Compound & Space group & Method & Result \\
\hline
Be2(BO3)(HF2) & R32 & r2SCAN meta-GGA & formation energy -2.67 eV per atom \\
BaVO₂N & Cmc2₁ & DFT (PBE) & magnetic moment 0.00 μB per atom \\